Calculated properties

GdCuGe (space group No. 194), (10-10) slab, terminated by CuGe over CuGe / r2SCAN meta-GGA / WF: 4.55 eV
Nb2Si (space group Pnma), (210) surface, ending in Si over Nb / r2SCAN meta-GGA / WF: 4.33 eV
Zr8O3N (space group C2/m), (001) surface, ending in 2 O over 2 Zr / r2SCAN meta-GGA / WF: 3.96 eV
Ti (space group P6/mmm), (10-10) surface, ending in half a plane of Ti over Ti / r2SCAN meta-GGA / WF: 3.95 eV; vs experiment: Ti (P63/mmc): work function = 4.33 eV (approximate)
A15 Ta3Au, (100) slab, terminated by Ta over Ta2Au / r2SCAN meta-GGA / WF: 3.87 eV
In (space group Fm-3m), (110) surface, ending in In over In / r2SCAN meta-GGA / WF: 4.01 eV; vs experiment: In (tetragonal, In type, I4/mmm): work function = 4.08 eV
Mn7ZnN2 (space group No. 123), (001) slab, terminated by Mn2N over 2 Mn / r2SCAN meta-GGA / WF: 3.62 eV
InSbSe2 (space group R-3m), (10-14) surface, ending in InSbSe2 over InSbSe2 / r2SCAN+rVV10 / WF: 4.01 eV